| formula | symmetry | system | theory | remark | result |
|---|---|---|---|---|---|
| HfSiO4 | I41/amd | Se on O's site, in the growth that favours it most, with chemical potentials relative to the elements of 0 eV for Se and -3.5 eV for O | r2SCAN with HSE06 band edges | not checked against measurements | formation energy with Fermi level in mid gap 3.96 eV |
| ceria (ceric oxide) | Fm-3m | phosphorus interstitial, atoms exchanged with reservoirs of the pure elements | r2SCAN with HSE06 band edges | a lower state may be missing; an unsure finite-size correction; not checked against measurements | formation energy with Fermi level in mid gap -1.22 eV; most stable charge with Fermi level in mid gap 5 e |
| MgZn3Se4 | P-43m | Li on Zn's site, an ordered alloy, with the pure elements as reservoirs | HSE06 | a lower state may be missing; not checked against measurements | formation energy with Fermi level in mid gap -0.17 eV; most stable charge with Fermi level in mid gap -1 e; formation energy with Fermi level at valence band top (charge -1) 1.15 eV |
| rhombohedral dibismuth triselenide | R-3m | carbon interstitial, atoms exchanged with reservoirs of the pure elements | r2SCAN+rVV10 with HSE06 band edges | a lower state may be missing; not checked against measurements | formation energy with Fermi level in mid gap 4.19 eV; most stable charge with Fermi level in mid gap 4 e |